GaGdB4 [Cmmm, #65] by PBE+U => mean atomic volume 11 Å3/atom
VTiSi4 [Amm2, #38], -1.2% biaxial strain in the (010) plane by PBEsol => mean atomic volume 13 Å3/atom
NbTa3 [Cmmm] by SevenNet-l3i5 (machine-learned potential) => mean atomic volume 18 Å3/atom
Mg2CaLi [P4/mmm, #123], +3.6% biaxial strain in the (001) plane by MACE-MPA-0 (machine-learned potential) => mean atomic volume 27 Å3/atom